Computed values

1. lead calcium sulfide (Pb₂CaS₃) (space group P3̄m1): DFT (LDA) Debye characteristic temperature from elastic data 279.2 K
2. AlCoRhNi intermetallic (space group Pmmm): DFT (r2SCAN) total magnetic moment per atom 0.67 μ_B/atom
3. LiCdSBr (space group P3m1): DFT-PBEsol calculated Eg (direct) 1.809 eV
4. HfCdGa2 (space group C2/m): N12 electronic density of states near the Fermi level (within about 0.4 eV) 0.326 states/eV per atom
5. Zr₃Se₄Te₂ (space group P3m1): HSE06+D3(BJ) formation energy -1.37 eV per atom
6. ordered Cd₀.₅Hg₀.₅Se (space group Cm): HSEsol calculated bandgap energy 0.50 eV
7. Ga₄Al₄P₃As₅ (space group Cm): r2SCAN+D3(BJ)-ATM V/N 21.7 A^3/atom
8. magnesium silver chloride (MgAgCl₃) (space group P3̄1m): DFT-PBEsol electron effective mass m* 0.42 mₑ
9. calcium yttrium tin oxide (CaY₂SnO₆) (space group R3), +4.5% isotropic strain within the (101̄0) plane: MACE-MPA-0 (machine-learned potential) lowest Γ-point phonon frequency excluding acoustic modes (imaginary reported as negative) 121.0 cm-1
10. indium gallium aluminum antimonide (In₂Ga₂AlSb₅) (space group R3m): PET-OMat-S (machine-learned potential) bulk elastic modulus 42 GPa
11. Rb2Sb2STe2Se (space group P1): DFT (LDA) (remark: doubtful: it includes the strain energy of another functional's geometry) formation energy -0.55 eV per atom
12. Al₄AsN₃ (space group P3m1): DFT-PBEsol ρ_calc 3.522 g/cm³, average nearest-neighbor distance 1.960 Å, unit-cell edge length a 3.051 Å, c 13.15 Å, average distance from the N site to its 4 nearest neighbors 1.879 Å
13. GeSi10C (space group P3m1), -2% biaxial strain in the (0001) plane: HSE12s V/N 18.0 A^3/atom
14. CaMgYWO₆ (space group Cm): SevenNet-0 (machine-learned potential) V/N 13.0 A^3/atom
15. CoNi₄ intermetallic (space group Immm): MACE-MPA-0 (machine-learned potential) V/N 10.9 A^3/atom
16. Ta₂Zr₂CN (space group P3m1): hybrid DFT (HSE06) formation energy -0.93 eV per atom
17. sodium platinum sulfide (Na₂PtS₂) (space group Immm): hybrid DFT (HSE06) (remark: doubtful) electron effective mass m* 0.41 mₑ
18. ordered Ti₀.₅Zr₀.₅B (space group Amm2): DFT (r2SCAN) formation energy -0.77 eV per atom
19. lanthanum nickel arsenide (La₂NiAs₂) (space group I4/mmm): DFT-PBEsol calculated bandgap energy 0.00 eV
20. Cd₂GeSiBi₄ (space group I4̄): DFT (LDA) (remark: doubtful: it includes the strain energy of another functional's geometry) formation energy 0.24 eV per atom
21. LaAg2GeSi (space group I4mm), -1.2% biaxial strain in the (001) plane: r2SCAN-L calculated bandgap energy 0.00 eV
22. α-GeTe (space group R3m), +3% uniaxial deformation along [112̄0]: DFT (r2SCAN) lowest Γ-point phonon frequency excluding acoustic modes (imaginary reported as negative) 82.65 cm-1
23. LiNbO3-type MgTiO3 (space group R3c), +2% biaxial strain in the (10-10) plane: hybrid DFT (HSE06) calculated Eg (direct) 5.294 eV, strain energy Es 7.464 meV per atom, mean in-plane stress σ∥ (positive = tensile) 5.941 GPa; vs experiment: unstrained MgTiO3 (R-3): band gap = 3.7 eV (298 K)
24. Cs₂Na₂PoTe (space group Imma): hybrid DFT (HSE06) highest zone-center phonon frequency of the computed cell 171.0 cm-1, mixing energy relative to CsNaPo and CsNaTe in the P4/nmm structure 1.454 meV per atom
25. chromium germanide (Cr₃Ge) (space group Pm3̄m): SevenNet-0 (machine-learned potential) lowest Γ-point phonon frequency excluding acoustic modes (imaginary reported as negative) -91.58 cm-1
26. ordered In₀.₅Ga₀.₅P (space group R3̄m): PET-OMat-S (machine-learned potential) V/N 23.9 A^3/atom
27. ruthenium aluminum germanide (Ru₂Al₂Ge) (space group P3̄m1): BEEF-vdW V/N 15.8 A^3/atom
28. NiAs-type AlAs (space group P6₃/mmc), +2% uniaxial deformation along [0001]: AM05 lowest Γ-point phonon frequency excluding acoustic modes (imaginary reported as negative) 148.4 cm-1
29. Cs4TlBr5 (space group I4), -0.5% biaxial strain in the (001) plane: hybrid DFT (HSE06) calculated Eg (direct) 4.854 eV
30. MoPt2-type VPt₂ (space group Immm): r2SCAN+SOC electronic density of states near the Fermi level (within about 0.2 eV) 0.664 states/eV per atom, average electron speed at the Fermi level 4.645 10⁵ m/s
31. LaLuCu₂O₂Se₂ (space group P4mm), uniaxial ε_[100] = -2.4%, ε⊥ = 0: DFT-PBEsol (remark: doubtful) static dielectric constant 19.4
32. magnesium vanadium oxide (Mg₂V₂O₇) (space group C2/m), -1% isotropic strain within the (100) plane: DFT (r2SCAN) strain energy Es 1.288 meV per atom, mean in-plane stress σ∥ (positive = tensile) -1.709 GPa